At the r²SCAN+rVV10//rev-vdW-DF2 level, the N adatom on Rh(111) at an initial EtCp coverage of 1.9 nm⁻² (slab area 1.57 × 10⁻¹⁴ cm² per cell) (remark: the same calculation in rev-vdW-DF2 missed its lab check on clean surfaces; the slab's lower magnetic state isn't used; the clean surface's cell may differ in width) shows a change in adsorption energy from the clean surface (positive if weaker) of 0.08 eV.
According to RPBE//rev-vdW-DF2, the reaction N2* → 2 N* on Al/Cu-terminated θ-CuAl2(101) has an activation barrier from the adsorbed reactant of 1.38 eV and an energy of the transition state relative to the gas-phase reactant of 1.41 eV.
According to PBEsol on r²SCAN geometries, vacancy-mediated migration of Be in NbN [P-6m2] (substitutional on the Nb site, paired with V_Nb) (remark: not checked against measurements) has a solute-vacancy binding energy (positive if they attract) of 1.21 eV.
At the rev-vdW-DF2 level, an ordered monolayer of the alkene C6H12 (Si-H* + R-CH=CH2 → Si-CH2CH2R*, R = butyl) on Si(110):H (1 H per topmost Si) (grafting density 3.19 molecules/nm², 2 per simulation cell) (remark: this kind of calculation missed its lab check) shows a monolayer thickness (from the uncoated surface's top atom to the molecules', not counting H) of 5.6 Å.
According to harmonic transition-state theory on RPBE//rev-vdW-DF2, the reaction SiH3CH3* → CH3* + SiH3* on Ni/Si-terminated NiSi(111) precovered with 5.2 CH3 per nm² (slab area 1.16 × 10⁻¹⁴ cm² per cell) (remark: the barrier may be too high, as the path starts above the reactants' lowest state; the layer rearranges into a higher form than its reference, and a lower one may exist) has a log10 of the backward rate constant in s⁻¹ (300 °C, per site at unit coverages) of 1.6 and a log10 of the reaction probability per collision from the gas (300 °C, if the layer doesn't block it) of -27.9.
At the PBE0-D3(BJ)/SMD//B3LYP-D4 level, the aqueous cleavage of the Si-Si bond of Si(NH2)3-SiH3 (a cluster model of silicon-rich nitride) by HF2⁻ (3 further explicit waters, etchant at 1 mol/L, an alternative to the lowest path found, associative path) (remark: this method missed its lab check) shows a Gibbs energy barrier at 25 °C (largest rise from the reactants or any minimum reached first) of 75.9 kJ/mol.
According to r²SCAN ΔSCF on r²SCAN+rVV10 geometries, an N atom (bonded to 2 C and Hf; one of 4 alike) of intact adsorbed Hf(NMe2)4 on (10-10) surface of β-Si$_{3}$N$_{4}$ with NH$_{2}$ and NH coverages of 4.5 and 4.5 nm⁻² (adsorbate coverage of 0.76 per nm²) (remark: not checked against measurements) has a core-level N 1s binding-energy shift (relative to N bonded to 2 C and Hf in gaseous Hf(NMe2)4) of -2.09 eV, an initial-state part of the N 1s shift (relative to N bonded to 2 C and Hf in gaseous Hf(NMe2)4) of -1.33 eV and a final-state (screening) part of the N 1s shift (relative to N bonded to 2 C and Hf in gaseous Hf(NMe2)4) of -0.76 eV.
According to RPBE on r²SCAN geometries, vacancy-mediated migration of Sc in NiSi$_{2}$ [Fm-3m] (starting from Sc_Ni + V_Ni, lowest-energy pair with Sc moved to the Si site) (remark: not checked against measurements; the host rearranges differently round the pair and the lone vacancy) has a solute-vacancy binding energy (positive if they attract) of 1.78 eV.